Calculated properties

Task: estimate the r²SCAN+rVV10 result for hexagonal S$_{2}$W (No. 194) (2H phase, sheared along [$\bar{1}$2$\bar{1}$0] on (10$\bar{1}$0), remaining stresses zero) (remark: past the first instability in r2SCAN+rVV10; on a coarse k-mesh that may miss the band edges).
Answer: E$_{g}$ at the r2SCAN+rVV10 peak stress 0.87 eV

Q: What does r2SCAN give for N_O defect near the interface between amorphous HfO$_{2}$ and the amorphous In$_{3}$GaZn$_{2}$O$_{8}$ beneath it (a-In$_{3}$GaZn$_{2}$O$_{8}$ side, 2.6 Å from interface 1, local coordination 3 In + 1 Zn) (remark: one site in one model; a metastable level in HSE06; the glass itself may hold the carrier; the same calculation in HSE06 missed its lab check)?
A: The Fermi level above the amorphous In$_{3}$GaZn$_{2}$O$_{8}$ VBM at which charge states 0 and -1 have equal formation energy is 0.55 eV.

Task: estimate the r2SCAN result for B bound to a monovacancy in cubic Au (No. 225) (equilibrated vacancies, P_B$_{2}$H$_{6}$ = P_H$_{2}$ = 1 bar, provided no compound phase forms) (remark: not checked against measurements).
Answer: log10 of the boron solubility (atoms per host atom) at 100 °C -21.8, log10 of the boron solubility (atoms per host atom) at 400 °C -9.3 and log10 of the boron solubility (atoms per host atom) at 800 °C -3.4

Task: estimate the r²SCAN on r²SCAN+rVV10 geometries result for an O atom (in C3NiO3; bonded to C; O-C 1.14 Å) of the adsorbed product of the step Ni(CO)4 → Ni(CO)3* + CO* on clean Ir(111) (at a coverage of 0.98/nm²) (remark: the product may have lower forms; a charge-transfer final state, so the main line may lie higher).
Answer: final-state Bader charge of O, including the core-hole charge -0.71 e and increase in the adsorbate's Bader electron population with the core hole (an overestimate of the charge transfer) 0.90

Task: estimate the PBEsol on HSE06 geometries result for a $\mathrm{Al_{Zr}}$-$\mathrm{C_{O}}$ pair in monoclinic O$_{2}$Zr (No. 14) (charge 0, spin 1/2, on the O site with 3 Zr at a mean 2.09 Å, about C1 symmetry, nucleus: Al with 3 O at 1.78 to 1.89 Å and 1 C at 1.95 Å, part of the defect, 1.95 Å from the atom with the most spin) (remark: this charge is never the stable one).
Answer: ²⁷Al nuclear quadrupole coupling constant (NQCC) -13.8 MHz and Voronoi spin population of the atom 0.007 electrons

Task: estimate the HSE06 result for a $\mathrm{Mg_{Al}}$-$\mathrm{Y_{Al}}$ pair in wurtzite AlN (No. 186) (charge 0, spin 1/2, about Cs symmetry, nucleus: Y with 5 N at 2.14 to 2.81 Å, part of the defect, 2.17 Å from the atom with the most spin).
Answer: Voronoi spin population of the atom 0.049 electrons, s-projected spin magnetization within the atom's PAW sphere 0.003 electrons, local p-channel spin population (PAW-sphere projection) 0.063 electrons, d-projected spin magnetization within the atom's PAW sphere 0.059 electrons and f component of the site's PAW-sphere spin magnetisation 0.008 electrons

Task: estimate the HSE06 on r²SCAN geometries result for an O vacancy holding one H (charge 0; as H on metal; the missing O was bonded to 2 In and 1 Ga; nearest metals Ga at 1.9 Å, In at 2.3 Å, In at 2.4 Å, In at 2.9 Å and Ga at 3.2 Å) in amorphous InGaZnO4 of low density (5.24 g/cm³) (remark: not checked against measurements; a learned potential made the glass; this form is never the stable one in HSE06).
Answer: standard deviation σ of the entire In, Ga and H hyperfine pattern in ESR 727.8 mT, rms EPR linewidth ΔB$_{rms}$ (whole pattern, In, Ga and H hyperfine structure, top-contributing nucleus left out) 19.0 mT and fractional spin participation ratio in a supercell of approximately 170 atoms 0.027

Task: estimate the LDA on r²SCAN+rVV10 geometries result for wurtzite AlN(0001) sandwiched between short-circuited Ru(0001) electrodes (8 cation planes thick, hcp Ru strained to fit the film, abrupt single-domain model, with 1/3 H added for each outermost cation at its top interface, polarized away from the top interface) (remark: not checked against measurements; sensitive to the k-mesh; sensitive to the k-mesh in the reference capacitor).
Answer: top-interface n-type SBH change from its stoichiometric value 0.04 eV

Q: What does HISS give for near-interface O vacancy in HfO$_{2}$/GaAs(110) (located 2.0 Å into the amorphous HfO$_{2}$ film from interface 1, the upper (110) GaAs surface, bonded to 3 Hf atoms) (remark: one site in one model; the same calculation in HSE06 missed its lab check)?
A: The Fermi level position above the GaAs VBM where the stable charge state changes between +1 and 0 is 0.68 eV.

Q: What does r²SCAN+rVV10 give for a shorted capacitor of polar (Pca21) ZrO2 (001) between CoAl(110) electrodes (8 cation planes thick, CsCl-type CoAl strained to fit the film, abrupt single-domain model, polarization counted from cubic fluorite, polarized from bottom to top, with one O moved from the film's outermost layer into the electrode at the bottom interface, one per 80 Å², neutral cell, planes counted from the interface that the polarization points away from) (remark: not checked against measurements; the electrode is strained by up to 6.5%)?
A: The out-of-plane polar cation–anion displacement in cation layer 2 is 0.34 Å, the out-of-plane polar cation–anion displacement in cation layer 3 is 0.35 Å, the out-of-plane polar cation–anion displacement in cation layer 4 is 0.35 Å, the out-of-plane polar cation–anion displacement in cation layer 5 is 0.35 Å, the out-of-plane polar cation–anion displacement in cation layer 6 is 0.36 Å and the out-of-plane polar cation–anion displacement in cation layer 7 is 0.38 Å.

Task: estimate the DD-PBE0 on HSE06 geometries result for Al on Ga's site next to Li on Ga's site in wurtzite GaN (P63mc) (charge -1, spin 1/2, about C1 symmetry, nucleus: Li with 3 N at 1.96 to 1.98 Å, part of the defect, 2.45 Å from the atom with the most spin).
Answer: isotropic HFCC of ⁷Li -6.30 MHz, ⁷Li dipolar hyperfine coupling T (A∥ = a$_{iso}$ + 2T) 2.31 MHz, e²qQ/h for ⁷Li -0.39 MHz and Voronoi spin population of the atom 0.017 electrons

Task: estimate the r²SCAN+rVV10 on rescaled rev-vdW-DF2 geometries result for Al/Co-terminated CoAl(110) with one Al atom 2.1 Å below the surface replaced by Sc (remark: the same calculation in rev-vdW-DF2 missed its lab check on pure metals; the slab may have a lower magnetic state).
Answer: energy to replace one aluminum atom with scandium using the elemental solids as reservoirs 0.86 eV and seg. energy (ref. like site at depth 4.1 Å, negative favors this site) -0.07 eV

Task: estimate the ωB97X-D3(BJ) result for gaseous ScCl2(OtBu) (name: (tert-butoxo)dichloroscandium).
Answer: distance from central Sc to ligand Cl 2.307 Å, distance between Sc and O 1.815 Å, chlorine–scandium–chlorine angle 123 °, smallest ∠(Cl–Sc–O) 118 ° and largest Cl–Sc–O bond angle 119 °

Q: What does HSE06 give for Si on B's site next to a vacancy of B in h-BN (P63/mmc) (at the measured lattice, charge -1, spin 1/2, about C1 symmetry, nucleus: B with 3 N at 1.40 to 1.47 Å, 1.4 Å from the atom with the most spin) (remark: in a test radical the isotropic part was over 25% off the all-electron value)?
A: The smallest-magnitude principal value of the ¹¹B hyperfine tensor is 0.95 MHz, the intermediate-magnitude principal value of the ¹¹B hyperfine tensor is -11.6 MHz, the largest-magnitude principal value of the ¹¹B hyperfine tensor is -15.5 MHz and the core contribution to A$_{iso}$(¹¹B) is 1.82 MHz.

Q: What does r2SCAN give for a $\mathrm{P_{Si}}$-$\mathrm{V_{Hf}}$ pair in tetragonal HfO$_{4}$Si (No. 141) (-3 charge state, C_2v configuration)?
A: The mean P–O distance (defect P to 2 O neighbours) is 1.497 Å and the net μ$_{spin}$ is 0 μ_B.

Q: What does CCSD(T)//ωB97X-D3(BJ) give for the gas-phase dissociative electron attachment e⁻ + SnF4(C2H4) → SnF4⁻ + C2H4 (remark: not checked against measurements)?
A: The thermochemical threshold at 0 K is -2.03 eV.